formula	symmetry	system	method	remark	result	measured
Li4CuAsF3	P6/mmm	-	PET-MAD-S 1.6 (machine-learned potential)	-	single-crystal elastic constant C44 9.00 GPa	-
ordered In0.5Ga0.5	Aem2, No. 39	uniaxial strain ∥ [001]: +2.4%	DFT-LDA	-	cell volume per atom 23.2 Å^3/atom	-
PtSe2	-	sheet, +0.5% uniaxial strain in its plane, at right angles to a shortest lattice vector	PET-OMAD-S (machine-learned potential)	without LO-TO splitting	highest-frequency Γ mode without LO–TO splitting 236 cm^-1	-
barium strontium iridium oxide BaSrIrO4	I4mm, No. 107	biaxially strained by -3% in the (001) plane	SevenNet-0 (machine-learned potential)	-	cell volume per atom 14.6 Å^3/atom	-
AuAg	Pm	-	DFT (PBEsol)	-	a 4.992 Å; b 2.851 Å; c lattice constant 7.071 Å; volumetric mass density 15.09 g/cm3; mean distance to the closest neighbouring atom 2.851 Å; conventional unit-cell parameter β 90.47 degrees	-
tantalum nitride TaN	P63/mmc, No. 194	fixed MoN cell	AM05	-	near-Fermi-level density of states (DOS, window half-width ≈ 0.2 eV) 0.201 states/eV per atom	-
MoReS2Se2	P-6m2, No. 187	-	r2SCAN meta-GGA	doubtful: it includes the strain energy of another functional's geometry	ΔH_f -0.54 eV atom⁻¹	-
ordered InP0.5As0.5	R3m, No. 160	-	GFN1-xTB (tight binding)	-	ΔE (vs. Cm phase) 2.04 meV/atom	-
K3NaW2O6	P-3	-	DFT (PBE)	doubtful	electron effective mass 4.75 m_0	-
ZrHf2SSe5	P3m1, No. 156	uniaxial strain ∥ [0001]: -0.5%	r2SCAN+rVV10	without LO-TO splitting	highest-frequency Γ mode without LO–TO splitting 303 cm^-1	-
HfS2	-	sheet, +4% uniaxial strain along a shortest lattice vector	HSE06 hybrid DFT	-	ionization potential 6.84 eV	-
alpha-CoI2	P-3m1, No. 164	-	DFT-LDA	not the ground state; doubtful	cell volume per atom 23.8 Å^3/atom	-
lithium magnesium hydride LiMgH2	P4/mmm, No. 123	under 10 GPa pressure	r2SCAN+D3(BJ)	-	bulk modulus 69 GPa	-
Ru	Fm-3m	-	DFT (PBE)	-	polycrystalline transverse sound velocity 3.948 km/s; elastic Debye temperature θ_D 543.0 K	Ru (P63/mmc): transverse speed of sound = 3668 m/s (polycrystal, 293 K), Debye temperature = 600 K (0 K)
rock-salt TiN	Fm-3m, No. 225	-	DFT (PBE)	-	single-crystal elastic constant C44 165.1 GPa; ν_VRH 0.225; longitudinal sound speed in the polycrystalline material 9.905 km/s; polycrystalline transverse sound velocity 5.903 km/s; elastic Debye temperature θ_D 915.1 K	C44 = 163 GPa (cubic), Poisson's ratio = 0.25, longitudinal speed of sound = 9.4 km/s (Brillouin scattering), transverse speed of sound = 5.72 km/s (Brillouin scattering), Debye temperature = 636 K (B1, calorimetric, computed per mole of metal atoms only, low-temperature specific heat)
fluorite-type SrBr2	-	-	DFT (PBEsol)	-	calculated bandgap energy 4.11 eV	-